With LAK on r2SCAN geometries, we obtain for an O atom (bonded to 2 Ga and 1 Zn at 1.83 to 2.02 Å) in a-InGaZnO₄ (cooling rate 270 K/ps) (undefected host, quenched structure no. 7) (remark: such values missed their lab check; a learned potential made the glass) a ¹⁷O NMR quadrupolar coupling parameter C_Q of 4.38 MHz.